First-principles data

Task: estimate the transition-state theory on HSE06-D3(BJ)//r2SCAN+rVV10 result for Mo(CO)6 adsorbed on a full inhibitor layer of bis(dimethylamino)dimethylsilane (bound by SiMe2(NMe2)2 + H* → SiC4H12N* + C2H7N; 2.1 per nm²), less one molecule per cell, on amorphous SiO2 with 4.1 OH per 100 Å² of surface (supercell area of 1.45 nm²) (remark: not checked against measurements; one patch of a glass that a learned potential made; the reference layer relaxed to a lower form; the slab has a lower form; with estimated vibrations).
Answer: Arrhenius activation energy of molecular desorption (250 °C) 0.57 eV, log10 of the rate constant of molecular desorption in s⁻¹ (150 °C) 9.6, log10 of the rate constant of molecular desorption in s⁻¹ (250 °C) 10.9 and log10 of the rate constant of molecular desorption in s⁻¹ (350 °C) 11.8